Calculated properties

We ran r²SCAN-L on the Cr-Al compound Cr₃Al (Pm3̄n) and found that its N(E) within ~0.2 eV of EF is 0.727 states/eV per atom.
When ordered Ga₀.₄Al₀.₆As (I4̄m2) is calculated with DFT (PBEsol) (remark: without LO-TO splitting), the top zone-centre optical mode is 385 cm^-1.
When MnCu (P4/mmm) (on the lattice of MnPd) is calculated with hybrid DFT (HSE06), the N(E) within ~0.4 eV of EF is 0.365 states/eV per atom, the highest zone-center phonon frequency of the computed cell is 192.6 cm^-1 and the maximum atom-resolved spin moment is 4.550 μB.
We ran DFT (r2SCAN) on ordered GaP₀.₅As₀.₅ (Pmn2₁) and found that its formation energy from the elements is -0.49 eV per atom.